DFT results

With DFT-r2SCAN, we obtain for MnCrVSe₄ [Cm] an absolute value of the nuclear quadrupole coupling constant of chromium of 4.32 MHz, a frequency of the uppermost Cr NQR line of 2.16 MHz, a Vzz(V) of -2.30 ×10²¹ V/m², an EFG asymmetry parameter η at the V site of 0.70, an absolute value of the nuclear quadrupole coupling constant of vanadium of 2.89 MHz and a frequency of the uppermost V NQR line of 0.587 MHz.
With r2SCAN+rVV10, we obtain for C₁₄H₂₀N₂NiO₈S₂ [P-1] an absolute value of the nuclear quadrupole coupling constant of nickel of 24.7 MHz, a frequency of the uppermost Ni NQR line of 12.4 MHz, a Vzz(S) of -21.6 ×10²¹ V/m², an EFG asymmetry parameter η at the S site of 0.85, an absolute value of the nuclear quadrupole coupling constant of sulfur of 36.2 MHz and a frequency of the uppermost S NQR line of 20.2 MHz.
Calculations on LaMgNi₈B₂ [P6/mmm] with DFT-r2SCAN yield an absolute value of the nuclear quadrupole coupling constant of magnesium of 2.34 MHz, a frequency of the uppermost Mg NQR line of 0.701 MHz, a Vzz(B) of -0.71 ×10²¹ V/m², an EFG asymmetry parameter η at the B site of 0.00, an absolute value of the nuclear quadrupole coupling constant of boron of 0.698 MHz and a frequency of the uppermost B NQR line of 0.349 MHz.
With r2SCAN+U, we obtain for NaLi₂PuCl₈ [P-1] an absolute value of the nuclear quadrupole coupling constant of lithium of 0.121 MHz and a frequency of the uppermost Li NQR line of 0.068 MHz.
Calculations on Pd₇InSb₂P₂ [I4/mmm] with DFT-r2SCAN yield an absolute value of the nuclear quadrupole coupling constant of antimony of 114 MHz, a frequency of the uppermost Sb NQR line of 34.1 MHz, a Vzz(P) of -3.81 ×10²¹ V/m² and an EFG asymmetry parameter η at the P site of 0.00.
Calculations on NaBaIF₂ [P4mm] with r2SCAN+rVV10 yield an absolute value of the nuclear quadrupole coupling constant of barium of 39.6 MHz, a frequency of the uppermost Ba NQR line of 19.8 MHz, a Vzz(I) of 3.16 ×10²¹ V/m², an EFG asymmetry parameter η at the I site of 0.00, an absolute value of the nuclear quadrupole coupling constant of iodine of 52.5 MHz and a frequency of the uppermost I NQR line of 15.8 MHz.
With DFT-r2SCAN, we obtain for KLiSiP2 [C2/m] an absolute value of the nuclear quadrupole coupling constant of lithium of 0.080 MHz, a frequency of the uppermost Li NQR line of 0.040 MHz, a Vzz(Si) of -0.51 ×10²¹ V/m² and an EFG asymmetry parameter η at the Si site of 0.73.
Calculations on Ta₂NiS₆ [C2/m] with r2SCAN+rVV10 yield an absolute value of the nuclear quadrupole coupling constant of tantalum of 1091 MHz and a frequency of the uppermost Ta NQR line of 227 MHz.